We ran r²SCAN+rVV10 on the reaction P-O + H2O → P-OH + H-O of one molecule with one P-O bond in Si32P4O74 model of phosphosilicate glass with one phosphorus atom per eight silicon atoms (one typical 1.57 Å bond, attacked P coordination: 4 O, leaving O coordination: 1 P + 1 Si, angle at leaving O: 132°, molecule adjacent, before reaction) (remark: the glass is a bond-switching model) and found that its d(P–O) between the attacked and leaving atoms is 1.57 angstrom, its r(P_attacked–O_molecule) is 5.87 angstrom, its distance of the transferred hydrogen atom from the molecule's oxygen atom is 0.98 angstrom and its d(O_leaving–H_transferred) is 5.92 angstrom. When the reaction P-O + H2 → P-H + H-O of one molecule with one P-O bond in BPSG (Si28B6P4O75 model, Si:B:P = 14:3:2) (at one 1.57 Å bond picked for a low product, with the attacked P bonded to 4 O, and the leaving O to 1 P and 1 Si at an angle of 163° to the bond, in the product) is calculated with r²SCAN+rVV10 (remark: the glass is a bond-switching model), the d(P–O) between the attacked and leaving atoms is 3.57 angstrom, the P–H attack distance (target atom to the attacking atom of the molecule) is 1.39 angstrom, the internuclear distance r between the attacking and transferred H atoms of the molecule is 3.94 angstrom and the d(O_leaving–H_transferred) is 0.99 angstrom.